| Formula | System | Theory | Remark | Result |
|---|---|---|---|---|
| CH4 on the bare p(2×2)-reconstructed Ge(100) surface with buckled dimers | associative (non-dissociative) adsorption at 0.78 nm⁻² | rev-vdW-DF2//r2SCAN+rVV10 | the same calculation in r2SCAN+rVV10 missed its lab check | energy of adsorption, negative when adsorption is favorable -0.15 eV |
| tin–xenon neutral-atom pair in isolation | vs. Ecm, classical scattering on the repulsive part of V(r), lowest state found | scalar-relativistic CCSD(T) | not checked against measurements | momentum-transfer cross section at 100 eV 6.06 Å²; momentum-transfer cross section at 300 eV 3.79 Å² |
| hafnon (hafnium silicate) | B-for-Si substitution adjacent to interstitial H, charge 0, C1 symmetry, local vibrational mode: the 3rd highest of 4 | r2SCAN meta-GGA | its lab check passed, but had no case like this; may lie within the host's longitudinal optical band | ν_harm 1131 cm^-1; mode wavenumber in the harmonic approximation (defect B as B-10 rather than B-11) 1159 cm^-1 |
| NH2/NH-terminated amorphous Si3N4 (4.3 NH2/nm², 4.3 NH/nm²) | tetrakis(dimethylamido)hafnium adsorbed on a full inhibitor layer of HCOOH (bound by HCOOH + NH2* → CHO2* + NH3; 4.3 per nm²), surface cell area 1.16 nm², p = 10 Pa | transition-state theory on r2SCAN+rVV10 | not checked against measurements; one patch of a glass that a learned potential made; the slab has a lower form; with estimated vibrations | log10 of the fractional coverage of physisorbed or chemisorbed intact molecules in equilibrium with the gas at 250 °C, not counting reactions -7.8 |